Calculated properties

WAl5 [No. 182], (10-12) facet, outer planes as cut: AlW/Al2/Al2/Al2 at depths of 0.0/0.5/1.0/1.5 Å by r2SCAN+rVV10//rev-vdW-DF2 (remark: not checked against measurements) → work function 4.07 eV
A-type La2O3, hydrogen–hydrogen complex (H_i–H_i), charge-state-specific ground-state geometry by HSE06 (remark: the pair may not be bound; not checked against measurements) → relaxation volume (charge -2, Fermi level at the valence band top) 7.9 Å³, relaxation volume (charge -2, Fermi level at the conduction band bottom) 6.3 Å³, slope of the formation energy with tensile biaxial strain in the (001) plane (charge -2, Fermi level at the valence band top) -193 meV/%, slope of the formation energy with tensile strain under uniaxial stress along [100] (charge -2, Fermi level at the valence band top, minimum over orientations) -38 meV/%, slope of the formation energy with tensile strain under uniaxial stress along [100] (charge -2, Fermi level at the valence band top, maximum over orientations) -21 meV/%
Te-doped 4H-SiC (P6₃mc, 1.3×10²¹ cm⁻³, 2.78% of C sites substituted), periodic array of neutral dopants, site beside 4 Si (hexagonal), at the undoped r2SCAN lattice, site symmetry m, no spin-orbit coupling by LAK on r2SCAN geometries (remark: not checked against measurements; another form is close in energy, and other methods may prefer it) → computed gap between the doped cell's filled and empty bands (at the sampled k-points) 0.561 eV
clean (001) face of TiSi2 in the C54 structure, N atom (bonded to 3 F, and to Ti of the surface) of intact adsorbed NF3, adsorbate coverage of 0.64 per nm² by r2SCAN on r2SCAN+rVV10 geometries (remark: the thin slab distorts; the surface is metastable, as it has a lower form; at best metastable, as a reacted form is lower) → Bader charge of N (ground state) 0.76 e, Bader charge of N (with the core hole, counting its charge) 0.27 e, adsorbate's gain of Bader electrons with the core hole (which overstates the charge transfer) 1.12